Simulation summary

RPBE on rescaled r²SCAN geometries run on hexagonal Ti2AlC in P6_3/mmc, V_Ti–Cl complex (remark: not checked against measurements; the lone vacancy reconstructs, with one Al atom moved from its own site to a site of Ti) finished: log10 of the vacancies per host atom needed to trap half of the Cl (100 °C) = -47.6, log10 of the vacancies per host atom needed to trap half of the Cl (400 °C) = -26.8, log10 of the vacancies per host atom needed to trap half of the Cl (800 °C) = -17.2
PBEsol on rescaled r²SCAN geometries run on HfN in Fm-3m, Cl trapped at a vacancy of Hf (remark: not checked against measurements; the small cell strains the interstitial, raising its energy) finished: log10 of the vacancies per host atom needed to trap half of the Cl (100 °C) = -55.3, log10 of the vacancies per host atom needed to trap half of the Cl (400 °C) = -30.9, log10 of the vacancies per host atom needed to trap half of the Cl (800 °C) = -19.5